Simulation summary

Cl at the coincidence boundary between W (001) and TiN (001), solute occupying the most compressed W site, one per 0.80 nm², surface cells matched 8:9, rotated by 45°, TiN strained -0.2% and -0.2%
functional: r²SCAN
remark: not checked against measurements; an idealized interface, with no sites tried inside the TiN
energy change on moving the solute from a substitutional site in bulk W to the segregation site: -3.87 eV

Ta at the Σ5 (310)[001] symmetric tilt grain boundary in bcc W, substituting on the most compressed W site, one solute atom per 0.79 nm²
functional: r²SCAN
remark: this method missed its lab check
energy change on moving the solute from a substitutional site in bulk W to the segregation site: 0.09 eV